DFT results

crystal, space group, case, functional, remark, result
a-InGaZnO (In:Ga:Zn = 1:1:4), -, "Zn atom (bonded to 5 O; to 6 O without the defect; 2.62 Å from the defect) at an O vacancy with one H 4.2 Å away (charge -1; as H on metal; the missing O was bonded to 1 In and 3 Zn; the metals nearest to the vacant site are Ga at 1.5 Å, In at 1.8 Å, Zn at 2.5 Å, Zn at 2.6 Å and Zn at 3.3 Å)", LAK on r2SCAN geometries, "such values missed their lab check; a learned potential made the glass; metals trap two of the electrons, and in HSE06 such forms are almost never as stable as charge +1", QCC C_Q for Zn-67 19.9 MHz
amorphous AlOF, -, "ligand transfer F* + Ga(CH3)3 → CH3* + GaF(CH3)2, which hands CH3 to a top Al atom (originally bonded to 4 F and 2 O), 1.39 nm² surface cell", rev-vdW-DF2//r2SCAN+rVV10, not checked against measurements; one site of one small amorphous model; the starting site has a lower form, "relative energy of the most stable bound configuration found, referenced to the separated reactants -1.52 eV"
"*CH3OH → *CH2OH + *H on C6H6*-precovered Mo(110), 1.7 C6H6* nm⁻²", -, surface cell area 1.75 nm², harmonic transition-state theory on rev-vdW-DF2, this method missed its lab check on clean surfaces' barriers; any barrier to entering the layer is left out, "common logarithm of the reaction probability per surface collision from the gas phase at 300 °C, layer blocking not included -2.4"
near-surface F diffusion into the Al-terminated NiAl(100) slab, -, "10.6 fluorine adatoms per square nanometer (7 per cell), all left on the surface but the most weakly bound, which moves from its best surface site to its best buried site no deeper than 2.15 Å", rev-vdW-DF2, "not checked against measurements; metastable, as a structure with a displaced host atom lies lower; a lower minimum on the outer side makes the barrier from there higher; rough, as the saddle is mainly a motion of other atoms; the saddle leads to a state with a displaced host atom", zero-point energy (ZPE) contribution to the activation barrier 0 eV; pre-exponential factor at 300 °C 7.9e+11 s⁻¹
Ni2Al3, P-3m1, "free-standing 1.08 nm diameter [2-1-10] nanowire, 27 atoms per repeat, as Al16Ni11", r2SCAN meta-GGA, this method missed its lab check on elements' work functions, electron work function 4.18 eV
"aminated monoclinic HfO2(001), with 3.8 bridging NH2 and 3.8 bridging OH per nm², then modified (added HCl: 5.7 per nm²)", -, "recoil ejection of NH4 from the surface, kick along the outward normal to the group NH4 as a whole, which has no covalent bonds to the surface and whose N lies 0.54 Å below the highest atom, 1.06 nm² cell at 0 K, one trajectory after a recoil of 1.122 eV, the departing fragment being the kicked atoms with any ligands that hung on them, less any that have broken away", r2SCAN molecular dynamics, "may be off, as the trajectory didn't conserve energy well", normal-component kinetic energy of the leaving fragment at 14.8 fs 1.00 eV; normal-component kinetic energy of the leaving fragment at 31.3 fs 0.77 eV; normal-component kinetic energy of the leaving fragment at 50.8 fs 0.52 eV; normal-component kinetic energy of the leaving fragment at 74.8 fs 0.29 eV; normal-component kinetic energy of the leaving fragment at 104.8 fs 0.27 eV; normal-component kinetic energy of the leaving fragment at 136.3 fs 0.19 eV
"(0001) face of wurtzite-structure ZnO after hydroxylation, carrying 5.6 OH bridges per nm²", -, "Cl atom (bonded to Cl) of intact adsorbed Cl2, areal coverage of 0.92 per square nanometer", r2SCAN on r2SCAN+rVV10 geometries, "the slab has an unscreened polarization field; partly dissociated, with a bond stretched by over 18%; at best metastable, as a reacted form is lower; a bond of the surface opens", Cl Bader charge (ground state) -0.46 e
cubic ordered Mg0.25Zn0.75Se, P-43m, "molybdenum interstitial (Mo_i), atomically ordered alloy", r2SCAN meta-GGA, -, "net atomic charge of Mo from Bader analysis, defect charge state +3 1.15 e; net atomic charge of Mo from Bader analysis, defect charge state +2 0.85 e; net atomic charge of Mo from Bader analysis, defect charge state +1 0.59 e"